1. LaCuAl3 (I4mm): PBE enthalpy of formation -0.49 eV/atom
2. Mo3S4Se2, V_Mo^0 defect (next to 3 S and 3 Se) in a sheet, 27-atom supercell: LDA IP 5.35 eV
3. Remeika phase Ca3Rh4Sn13, Pb_Sn defect (12-fold site), substitution level 1/26: LDA DOS within ~0.4 eV of EF 0.393 states/eV per atom
4. InB2N3 (Cmc21): PBE (remark: doubtful: it includes the strain energy of another functional's geometry) enthalpy of formation -0.45 eV/atom
5. CuAl3 (C2/m), neutral Al-on-Cu antisite, 48-atom cell: r2SCAN average nearest-neighbor outward relaxation at the defect site 0.043 Å, largest displacement of a host atom 0.070 Å
6. ordered Si0.5Ge0.5 (#156), V_Ge^0 defect (site 4 of 4), 32-atom supercell: RPBE calculated highest occupied to lowest unoccupied eigenvalue gap 0.000 eV
7. SnSi2N4 (#11): rSCAN conduction-band effective mass 0.41 m₀
8. SnSi4C2Ge3 (Cm), (010) surface, 5.5 Å film: PBE vacuum work function 4.78 eV
9. AgAl (#6), biaxially strained by +1.5% in the (001) plane: PBEsol lattice parameter a 5.660 Å, b 2.981 Å, cell parameter along the c axis 7.792 Å
10. PtNiGe2(100) surface (#31), 3.6 Å thick: PBE DOS within ~0.2 eV of EF 0.425 states/eV per atom
11. alpha-diplatinum silicide(100) surface, 6.0 Å thick: PET-OMat-S (machine-learned potential) E_surf 1.46 J m⁻²
12. AgAu (P4/mmm): r2SCAN DOS within ~0.4 eV of EF 0.257 states/eV per atom, shear modulus (VRH average) 29.14 GPa, E_VRH 81.30 GPa, highest Γ-point phonon frequency of the simulation cell 158.2 1/cm, ΔE_mix vs. Fm-3m Ag and Fm-3m Au -78.56 meV/atom, polycrystalline Poisson's ratio ν (Hill average) 0.395